Simulation summary

At the r2SCAN+rVV10 level, Rb₄Y₃PaSe₈ (R3̄m) shows a net magnetic moment of 0.11 μB per atom. According to r2SCAN+U+rVV10, CsAgMnBr₄ (P2₁/m) has a net magnetic moment of 0.00 μB per atom. According to r2SCAN+rVV10, K3YPu2S6 (C2/m) has a net magnetic moment of 0.00 μB per atom. According to DFT-r2SCAN, VFe3 (Fm-3m) has a net magnetic moment of 1.36 μB per atom.